First-principles data

Within r²SCAN, Pt₄CuZnAl₂ (R-3m) is found to have an average Pt Bader charge of -1.35 e, an average Cu Bader charge of 0.35 e, an average Zn Bader charge of 0.69 e and an average Al Bader charge of 2.18 e.
Nb₄CTe₅ (C2/m) was studied in r²SCAN, where its average Nb Bader charge equals 1.29 e, its average C Bader charge equals -1.92 e and its average Te Bader charge equals -0.65 e.
Within r2SCAN+rVV10, orthorhombic silicon diarsenide is found to have an average Si Bader charge of 1.06 e and an average As Bader charge of -0.53 e.
Within r²SCAN, Pd6CuAl5 (Immm) is found to have an average Pd Bader charge of -1.56 e, an average Cu Bader charge of 0.15 e and an average Al Bader charge of 1.84 e.
Within r²SCAN, SrAg₂GaF₈ (P2/m) is found to have an average Ag Bader charge of 1.06 e, an average Sr Bader charge of 1.74 e, an average Ga Bader charge of 2.19 e and an average F Bader charge of -0.76 e.
BaScSn (P4/nmm) was studied in r²SCAN, where its average Ba Bader charge equals 1.14 e, its average Sc Bader charge equals 1.29 e and its average Sn Bader charge equals -2.42 e.
K2MnCr2S6 (C2/m) was studied in r²SCAN, where its average K Bader charge equals 0.82 e, its average Mn Bader charge equals 1.38 e, its average Cr Bader charge equals 1.42 e and its average S Bader charge equals -0.98 e.
C20H6F10N2 (P-1) was studied in r2SCAN+rVV10, where its average C Bader charge equals 0.44 e, its average H Bader charge equals 0.08 e, its average N Bader charge equals -1.27 e and its average F Bader charge equals -0.67 e.